{"formula": "Sc2SiTe", "sg": "R-3m", "xc": "r2SCAN", "theoretical band gap [eV]": 0.00}
{"formula": "Be2Sn2As3P", "sg": "C2", "xc": "r2SCAN", "theoretical band gap [eV]": 1.00}
{"formula": "MnRu", "sg": "No. 221", "xc": "r2SCAN", "theoretical band gap [eV]": 0.00}
{"formula": "HgGaSbTe", "sg": "R3m", "xc": "HSE06", "theoretical band gap [eV]": 0.15}
{"formula": "LaAuO3", "sg": "P21/c", "xc": "HSE06", "theoretical band gap [eV]": 3.54}
{"formula": "ullmannite-type IrSbSe", "sg": "P213", "xc": "HSE06", "theoretical band gap [eV]": 1.91}
{"formula": "RbGe₃As₃", "sg": "No. 62", "xc": "HSE06", "theoretical band gap [eV]": 1.23}
{"formula": "Au₃Ge", "sg": "No. 139", "xc": "r2SCAN", "theoretical band gap [eV]": 0.00}